First-principles data

Formula & Case & Method & Remark & ¹¹⁵In quadrupole coupling C_Q (eQV_zz/h) [MHz] \\
\hline
amorphous-phase InGaZnO$_{4}$ & In atom (bonded to 5 O; to 6 O without the defect; 2.37 Å from the defect) at an O vacancy (charge +2; the missing O was bonded to 3 In and 1 Ga; nearest metals In at 2.2 Å, Ga at 2.4 Å, In at 2.4 Å, In at 2.6 Å and Ga at 3.4 Å) & HSE06 on r2SCAN geometries & such values missed their lab check, which had only other elements; a learned potential made the glass & 116 \\